We ran r2SCAN meta-GGA on Sr5Bi2O2 in P4/mmm, No. 123 and found that its net magnetization is 0.0 μB/atom.

When YBi2O4I in P4/mmm, No. 123 is calculated with r2SCAN+rVV10, the net magnetization is 0.0 μB/atom.

We ran r2SCAN+rVV10 on Rb3Mg3H2Br7 in Cmcm and found that its net magnetization is 0.0 μB/atom.

We ran r2SCAN meta-GGA on C1b MnNiSb and found that its net magnetization is 1.4 μB/atom. Experiment gives it a saturation moment per atom of 1.33 μB (C1_b half-Heusler).

When Nb3Ge5As in C2, No. 5 is calculated with r2SCAN+rVV10, the net magnetization is 0.0 μB/atom.

We ran r2SCAN+rVV10 on Cs3K(TeO3)2 in P-3 and found that its net magnetization is 0.0 μB/atom.

We ran r2SCAN+rVV10 on CuHg2Be2GaTe6 in P2221 and found that its net magnetization is 0.0 μB/atom.

When ErIr3B in Pm-3m, No. 221 is calculated with r2SCAN meta-GGA (remark: 4f moments left out), the net magnetization is 0.0 μB/atom.

We ran r2SCAN meta-GGA on Ba2ZrO3 in Immm, No. 71 and found that its net magnetization is 0.0 μB/atom.

When rhombohedral mercury titanate in R3c, No. 161 is calculated with HSE06 hybrid DFT, the net magnetization is 0.0 μB/atom.

We ran r2SCAN+rVV10 on Mg4CdZnTe2Se4 in P21, No. 4 and found that its net magnetization is 0.0 μB/atom.

We ran r2SCAN meta-GGA on DyCu4Al8 in I4/mmm (remark: 4f moments left out) and found that its net magnetization is 0.0 μB/atom.

We ran r2SCAN meta-GGA on Pd3Al4Ge in R3m, No. 160 and found that its net magnetization is 0.0 μB/atom.

We ran r2SCAN meta-GGA on Y12Hf15N28 in R-3m, No. 166 and found that its net magnetization is 0.0 μB/atom.

We ran r2SCAN meta-GGA on Os3Zn2B2 in P63/mmc, No. 194 and found that its net magnetization is 0.0 μB/atom.

When NiSbO4 in I41md, No. 109 is calculated with r2SCAN meta-GGA, the net magnetization is 0.2 μB/atom.